Al2Ti4ON(10-10) (P-3m1) | r²SCAN | surface energy: 1.70 J/m2